Simulation summary

α-cristobalite SiO2(101) with 4.9 single silanols per nm², C atom (in C8H17N2Ni; bonded to 3 H and C; 1.1 Å above the adsorbate-free surface's top heavy atom) of the adsorbed product of the step O-H* + Ni(iPr-amd)2 → O-Ni(iPr-amd)* + HiPr-amd (iPr-amd = N,N'-diisopropylacetamidinato), coverage 0.61 per nm²
functional: HSE06 ΔSCF on r²SCAN+rVV10 geometries
remark: not checked against measurements; the product may have lower forms
core-level C 1s binding-energy shift (relative to C bonded to 4 H in gaseous CH4): -0.96 eV

amorphous HfO2 with 6.7 OH per nm², C atom (in C12H29N3Ta; bonded to 2 H, N and C; one of 4 alike) of the adsorbed product of the step O-H* + Ta(NtBu)(NEt2)3 → O-Ta(NtBu)(NEt2)2* + HNEt2, coverage 0.84 per nm²
functional: r²SCAN ΔSCF on r²SCAN+rVV10 geometries
remark: not checked against measurements; one small patch, and a learned potential made the glass; the product may have lower forms
core-level C 1s binding-energy shift (relative to C bonded to 2 H, N and C in gaseous Ta(NtBu)(NEt2)3, a mean over 6 such atoms): -0.84 eV
initial-state part of the C 1s shift (relative to C bonded to 2 H, N and C in gaseous Ta(NtBu)(NEt2)3, a mean over 6 such atoms): -0.13 eV
final-state (screening) part of the C 1s shift (relative to C bonded to 2 H, N and C in gaseous Ta(NtBu)(NEt2)3, a mean over 6 such atoms): -0.71 eV

hydroxylated α-Al2O3(1-102), with 4.1 terminal OH and 4.1 bridging OH per nm², C atom (bonded to 3 H and C) of intact adsorbed EtSH, coverage 0.82 per nm²
functional: PBEsol ΔSCF on r²SCAN+rVV10 geometries
remark: not checked against measurements; at best metastable, as a reacted form is lower
core-level C 1s binding-energy shift (relative to C bonded to 3 H and C in gaseous EtSH): -0.82 eV